Formula & Space group & Case & Theory & Result \\
\hline
cadmium sulfide (CdS) & - & ultrathin sheet & r²SCAN & ionization potential (IP) 5.41 eV \\
Li2AuSn & F-43m & at 6 GPa & SCAN & average DOS within approximately ±0.2 eV of the Fermi level 0.221 states/eV per atom; Fermi-surface average of v$_F$ 11.49 10⁵ m/s \\